Simulation summary

| crystal | system | method | remark | integral reaction energy at this coverage, averaged from zero coverage [eV] |
|---|---|---|---|---|
| Ge(111)-H surface with 6.4 nm⁻² of additional adsorbed H on top of one H per top Ge atom | reaction H(g) → H(surface), A = 1.25 nm² per surface cell | r2SCAN+rVV10 | this method missed its lab check on metals; a rebuilt layer, which a real surface needn't reach | -2.12 |
| (000-1) face of 4H-SiC with one H on each top C atom, after adsorbing 24.4 O atoms per nm² | reaction H2O(g) → O(surface) + H2(g), A = 0.98 nm² per surface cell | r2SCAN+rVV10 | this method missed its lab check on metals; a rebuilt layer, which a real surface needn't reach; on the hexagonally stacked one of this polytype's two terraces | -0.66 |